{"compound": "the aqueous equilibrium [Cd(C3H2O4)(H2O)6] + C3H2O4²⁻ ⇌ [Cd(C3H2O4)2(H2O)3]²⁻ + 3 H2O", "system": "ligand, in any protonation state: malonate", "method": "PBE0-D3(BJ)/SMD//B3LYP-D4 with 12 explicit outer waters", "remark": "the same calculation in ωB97M-V/SMD missed its lab check; the method's mean absolute error on like measurements is 3.3 log units; a structure keeps a stray imaginary mode", "log10 of the binding constant at 25 °C": 2.8}
{"compound": "amorphous Ga-Zn oxide (Ga:Zn = 2:1)", "system": "Zn atom (bonded to 4 O and 1 H; to 4 O without the defect; 2.10 Å from the defect) at interstitial H (charge -1; as H on metal; nearest metals Ga at 1.6 Å, Zn at 2.1 Å, Zn at 2.8 Å, Ga at 2.9 Å and Zn at 3.5 Å)", "method": "r2SCAN", "remark": "not checked against measurements; a learned potential made the glass; usually not the lowest form at this charge; includes a lasting rearrangement of the glass; without the cell's charged background, about 0.2 eV higher per unit of positive charge; with the core hole its sign may differ", "initial-state Zn 1s binding-energy shift (relative to its element's mean in the defect-free film) [eV]": 0.14, "initial-state Zn 1s binding-energy shift (relative to the same atom without the defect) [eV]": -0.11}
{"compound": "bare GaN(10-10)", "system": "band of the skeletal bend at N bonded to two C and two Ga (mixed with the skeletal bend at Ga bonded to four N; rock of CH3 bonded to N; the higher in wavenumber of 2 such; one mode per cell) at the reacting site after the step Hf(NMe2)4 → Hf(NMe2)3* + NMe2*, lateral cell size 1.0 nm²", "method": "r²SCAN+rVV10", "remark": "the product may have lower forms", "harmonic wavenumber [cm-1]": 515, "harmonic wavenumber with D in place of H [cm-1]": 437}
{"compound": "pristine (001) facet of m-HfO2", "system": "surface Hf atom (bonded to 4 O, and to O of the adsorbate; 0.9 Å below the adsorbate-free surface's top heavy atom) beside intact adsorbed iPrOH, surface coverage 0.95 nm⁻²", "method": "PBEsol ΔSCF on r²SCAN+rVV10 geometries", "remark": "its lab check passed, but had no case like this; the surface is metastable, as it has a lower form; its calibration, in a metal, may not carry over; at best metastable, as a reacted form is lower; a bond of the surface opens; less sure for a transition metal in a compound", "core-level Hf 4f7/2 binding energy (from the vacuum level of the adsorbate-free surface, calibrated to one measured line) [eV]": 22.02}
{"compound": "cubic Zn3MgSe4", "space_group": "P-43m, No. 215", "system": "Al_Zn, atomically ordered alloy, each species in equilibrium with its pure elemental phase", "method": "HSE06", "remark": "not checked against measurements", "formation energy with Fermi level in mid gap [eV]": -0.45, "most stable charge with Fermi level in mid gap [e]": 1, "formation energy with Fermi level at valence band top (charge +1) [eV]": -1.76}
{"compound": "initially clean m-ZrO2(001) after O → 2 F exchange at 11.2 O/nm² (rearranged structure)", "system": "reaction O(surface) + 2 HF(g) → 2 F(surface) + H2O(g), lateral cell area of 1.07 nm²", "method": "HSE06//r²SCAN+rVV10", "remark": "not checked against measurements; a rebuilt layer, which a real surface needn't reach", "mean reaction energy (from zero up to this coverage) [eV]": -1.68, "mean reaction energy (from 8.4 per nm² up to this coverage) [eV]": -1.29}
{"compound": "NH3 attack in aqueous solution that breaks the Si–Si bond of the silicon model compound SiH3-SiH3", "system": "3 additional explicit water molecules, 1 M etchant, direct pathway without an adduct, not the lowest path found", "method": "r²SCAN-D4/SMD//B3LYP-D4", "remark": "this method missed its lab check; rough, as a constrained structure stands in for a saddle", "Gibbs energy barrier at 25 °C (largest rise from the reactants or any minimum reached first) [kJ/mol]": 148.6}
{"compound": "transition state 2 of the aqueous-phase Si(OH)2F-OSiH3 + HF reaction (Si–O scission, cluster model of SiO2)", "system": "2 further explicit waters, etchant at 1 mol/L, associative path; at this point: H transfer", "method": "B3LYP-D4/C-PCM", "Si-O distance (bond to the leaving group) [Å]": 1.818, "magnitude of the imaginary frequency [cm-1]": 518}
{"compound": "corundum (Al2O3)", "system": "manganese diffusing interstitially, path: the lowest for long-range travel within one plane, charge +1", "method": "HSE06", "remark": "a change of spin could lower the barrier; a rival form or path lies close; the supercell may bias an open shell's anisotropy; not checked against measurements", "slope of the migration barrier with tensile biaxial strain in the (001) plane [meV/%]": -170, "slope of the migration barrier with tensile strain under uniaxial stress along [100] (minimum over orientations) [meV/%]": -149, "slope of the migration barrier with tensile strain under uniaxial stress along [100] (maximum over orientations) [meV/%]": -9}
{"compound": "clean Co(0001) surface after uptake of 4.8 Cl atoms/nm²", "system": "reaction 1/2 Cl2(g) → Cl(surface), lateral cell area of 0.63 nm²", "method": "RPBE//r²SCAN+rVV10", "remark": "r2SCAN+rVV10 missed its lab check", "mean reaction energy (from zero up to this coverage) [eV]": -1.86, "mean reaction energy (from 1.6 per nm² up to this coverage) [eV]": -1.84}
{"compound": "Ta self-diffusion along the Σ7 (321)[-111] symmetric tilt grain boundary in bcc Ta", "method": "RPBE", "remark": "the same calculation in r2SCAN missed its lab check; metastable, as the host can rebuild around the defect", "activation energy including any defect formation (along [-111]) [eV]": 2.02}
{"compound": "Q³ α-cristobalite SiO2(101) surface (4.9 SiOH nm⁻²)", "system": "band of the O-H stretch of weakly hydrogen-bonded OH bonded to Si (the lower in wavenumber of 2 such; one mode per cell) at the reacting site before the step O-HfI3* + H2O → O-HfI2(OH)* + HI (earlier: HfI4 binds at O-H and loses I as HI), lateral cell size 1.6 nm²", "method": "rev-vdW-DF2", "mean length of the stretching bonds [Å]": 0.977}
{"compound": "self-trapped holes (a peroxide at charge +2) in amorphous Ga-Zn oxide (Ga:Zn = 1:5)", "system": "localized within a few Å of a VBM O site, initially with d(O–Ga) = 1.89 Å and d(O–Zn) = 2.02, 2.08, 2.16 Å", "method": "HSE06", "remark": "a learned potential made the glass; not checked against measurements, and a related check on crystals missed; a single hole may be bound too weakly; one site in one model; includes a lasting rearrangement of the glass; a lower form of another sort isn't counted", "transition level below conduction band (+2/+1) [eV]": 0.59, "transition level below conduction band (+1/0) [eV]": 2.43, "transition level above valence band (+2/+1) [eV]": 1.97, "transition level above valence band (+1/0) [eV]": 0.14}
{"compound": "rhombohedral TiBaO3", "system": "Ru_Ba", "method": "r2SCAN", "remark": "this charge state isn't settled", "distance from the Ru atom to its nearest neighbour, O (charge +6) [Å]": 1.61, "displacement of the Ru atom from the lattice site (charge +6) [Å]": 1.08}
{"compound": "elementary step WOF4(ads) + Si(ads) → WOF3(ads) + SiF(ads) on Si-terminated tetragonal WSi2(112) at a precoverage of 14.5 Si nm⁻²", "system": "simulation cell of 1.24 nm² in the surface plane", "method": "optB88-vdW//rev-vdW-DF2", "remark": "the same calculation in rev-vdW-DF2 missed its lab check on clean surfaces' barriers; an adsorbed state may be short-lived; the surface itself rearranges; the layer rearranges into a higher form than its reference, and a lower one may exist; the search may have missed a lower arrangement of the layer", "activation barrier from the separately adsorbed reactants [eV]": 1.05}
{"compound": "the gas-phase oxidative addition Ru(CH3)Cp(CO) + GeH4 → RuH(GeH3)(CH3)Cp(CO)", "method": "collision theory for hard spheres 5 Å across", "remark": "not checked against measurements; no saddle was found, and the real rate may be far lower; may be far slower at low pressure", "log10 of an upper bound on the rate constant in cm³ molecule⁻¹ s⁻¹ (100 °C, high-pressure limit)": -9.5, "log10 of an upper bound on the rate constant in cm³ molecule⁻¹ s⁻¹ (200 °C, high-pressure limit)": -9.5, "log10 of an upper bound on the rate constant in cm³ molecule⁻¹ s⁻¹ (300 °C, high-pressure limit)": -9.4, "log10 of an upper bound on the rate constant in cm³ molecule⁻¹ s⁻¹ (400 °C, high-pressure limit)": -9.4}
{"compound": "cubic TaN", "space_group": "Fm-3m, No. 225", "method": "PBEsol + non-self-consistent spin-orbit coupling on rescaled r²SCAN geometries", "bulk density of states at the Fermi level [states/(eV atom)]": 0.390}
{"compound": "clean Pt(111) surface", "system": "O atom (bonded to Ru) of intact adsorbed RuO4, surface coverage 0.94 nm⁻²", "method": "PBEsol ΔSCF on r²SCAN+rVV10 geometries", "remark": "its lab check passed, but had no case like this; a charge-transfer final state, so the main line may lie higher", "core-level O 1s binding energy (from the Fermi level, calibrated to one measured line) [eV]": 529.38}
{"compound": "ferroelectric Pca2_1 Hf0.5Zr0.5O2(001) film sandwiched between Ta-terminated TaN(111) electrodes under short-circuit conditions", "system": "8 cation layers thick, ordered alloy, rock-salt TaN strained to match the film, abrupt interfaces, single domain, polarization referenced to cubic fluorite, 1/2 extra N per outermost cation at the top interface, polarization pointing toward that interface", "method": "TASK on r²SCAN+rVV10 geometries", "remark": "not checked against measurements; an electrode reconstructed; the film became distorted at an interface", "out-of-plane electric field in the film (negative if it opposes the polarization) [MV/cm]": -0.1}
{"compound": "amorphous phase of In-Ga-Zn-O with 4:1:1 cation stoichiometry", "system": "O atom (bonded to 3 In and 1 Ga at 1.86 to 2.43 Å), pristine, quenched model 6", "method": "r2SCAN", "remark": "such values missed their lab check; a learned potential made the glass; the sign means little, as η is near 1", "quadrupole coupling C_Q of ¹⁷O [MHz]": -2.65, "field-gradient asymmetry η": 0.96}
{"compound": "single Al adatom on the bare anatase TiO2(101) surface", "method": "rev-vdW-DF2", "remark": "the same calculation in r2SCAN+rVV10 missed its lab check on barriers; the adatom is metastable, as it's lower once it enters or rearranges the surface; it lies within the top layers, so is no ordinary adatom", "hopping diffusion barrier in the easiest direction [eV]": 1.351, "hopping diffusion barrier in the second easiest direction [eV]": 1.999}
{"compound": "reaction Cu(iPr-amd)* → Cu* + iPr-amd* on Al/Cu-terminated η2-CuAl(001) (axes b < c < a)", "system": "iPr-amd: N,N'-diisopropylacetamidinate", "method": "RPBE//rev-vdW-DF2", "activation barrier from the adsorbed reactant [eV]": 0.96, "energy of the transition state relative to the gas-phase reactant [eV]": -1.69}
{"compound": "hexagonal Ti5Si3", "space_group": "P63/mcm, No. 193", "system": "B_i, P_B2H6 = P_H2 = 1 bar, solid solution only, compounds not considered", "method": "PBEsol on rescaled r²SCAN geometries", "remark": "not checked against measurements; beyond the dilute limit, so only a formal value", "log10 of the solubility in B atoms per host atom (100 °C)": 21.3, "log10 of the solubility in B atoms per host atom (400 °C)": 13.7, "log10 of the solubility in B atoms per host atom (800 °C)": 10.3}
{"compound": "gas-phase protolysis MgCp2 + HCl → MgCpCl + CpH", "method": "ωB97M-V//ωB97X-D3(BJ)", "remark": "this method missed its lab check on activation energies; a lower saddle may exist", "activation enthalpy at 298 K (from separated reactants, singlet path) [kJ/mol]": 19.2}
{"compound": "bulk LaCl3", "space_group": "P63/m", "system": "etch reaction LaCl3(s) + CF3COOH(g) → LaCl2(CF3COO)(g) + HCl(g)", "method": "ωB97M-V//r²SCAN+rVV10", "remark": "only r2SCAN+rVV10 has a lab check's verdict", "overall reaction energy per atom removed [eV]": 3.50}
{"compound": "C5H5N adsorbed on bare ZrN(100)", "system": "non-dissociative adsorption, θ = 0.73 nm⁻²", "method": "r²SCAN+rVV10", "shortest bond from adsorbate C to surface Zr [Å]": 2.40, "shortest bond from adsorbate N to surface Zr [Å]": 2.21, "largest change in C-C bond length on adsorption [Å]": 0.099, "largest change in C-N bond length on adsorption [Å]": 0.075, "largest change in C-H bond length on adsorption [Å]": 0.013}
{"compound": "amorphous phase of In-Ga-Zn-O with 10:1:1 cation stoichiometry", "system": "Zn atom (bonded to 4 O; 3.63 Å from the defect) at an O vacancy (charge 0; the missing O was bonded to 3 In; nearest metals In at 2.1 Å, In at 2.2 Å, In at 2.8 Å, In at 3.6 Å and In at 3.6 Å)", "method": "r2SCAN", "remark": "such values missed their lab check; a learned potential made the glass; it may ionize in a larger cell; includes a lasting rearrangement of the glass", "quadrupole coupling C_Q of ⁶⁷Zn [MHz]": 26.3, "field-gradient asymmetry η": 0.51}
{"compound": "amorphous gallium-zinc oxide (5:1 Ga:Zn)", "system": "O atom (bonded to 3 Ga; 2.37 Å from the defect) at interstitial H (charge -1; as H on metal; nearest metals Ga at 1.5 Å, Ga at 2.4 Å, Ga at 2.6 Å, Ga at 3.0 Å and Ga at 3.1 Å)", "method": "r2SCAN", "remark": "not checked against measurements; a learned potential made the glass; usually not the lowest form at this charge; without the cell's charged background, about 0.2 eV higher per unit of positive charge; with the core hole its sign may differ", "initial-state O 1s binding-energy shift (relative to its element's mean in the defect-free film) [eV]": 0.46, "initial-state O 1s binding-energy shift (relative to the same atom without the defect) [eV]": -0.25}
{"compound": "Ga2O3 in the amorphous phase", "system": "Ga atom (bonded to 5 O; 2.45 Å from the defect) at interstitial H (charge -1; as a hydroxyl; nearest metals Ga at 2.4 Å, Ga at 2.5 Å, Ga at 2.7 Å, Ga at 2.7 Å and Ga at 2.8 Å)", "method": "r2SCAN", "remark": "not checked against measurements; a learned potential made the glass; metals trap two of the electrons; without the cell's charged background, about 0.2 eV higher per unit of positive charge; with the core hole its sign may differ", "initial-state Ga 1s binding-energy shift (relative to its element's mean in the defect-free film) [eV]": -0.23, "initial-state Ga 1s binding-energy shift (relative to the same atom without the defect) [eV]": -0.21}
{"compound": "second transition state in the aqueous cleavage of the Si-O bond of Si(CH2OH)(OH)2-OSiH3 (a cluster model of a low-k film or a silane's monolayer) by HF with H3O⁺", "system": "3 further explicit waters, etchant at 1 mol/L, its parts already together, associative path; at this point: H transfer", "method": "B3LYP-D4/C-PCM", "Si-O distance (bond to the leaving group) [Å]": 1.847, "magnitude of the imaginary frequency [cm-1]": 577}
{"compound": "(110)-oriented silicon in which every top surface atom carries one H atom", "system": "etch step (*Si)(*SiH)2Si• + PF5(g) → (*Si)(*SiH)2SiF + PF4(g) (the dangling bond taking F from PF5), periodic slab with a lateral area of 1.25 nm²", "method": "r²SCAN+rVV10", "zero-point correction to the activation barrier (from the adsorbed state) [eV]": -0.03, "zero-point correction to the transition-state energy (relative to the separated reactants) [eV]": -0.03, "zero-point correction to the adsorption energy before reaction [eV]": 0, "zero-point correction to the reaction energy (from the separated reactants to the separated products) [eV]": -0.06}
{"compound": "Mg-substituted polar orthorhombic HfO2 with Mg on 3.12% of cation sites, having compensating vacancies on 1.56% and uncompensated vacancies on 1.56% of its O sites", "system": "cell relaxed to zero stress, single Hf31MgO62 SQS, all units switched together via the tetragonal structure", "method": "r2SCAN", "remark": "not checked against measurements", "switching barrier [meV per formula unit]": 73.3, "energy of the reversed state relative to the start, with the dopants left in place [meV per formula unit]": 18.7, "spontaneous polarization (half the charge switched along c) [μC/cm²]": 48.4}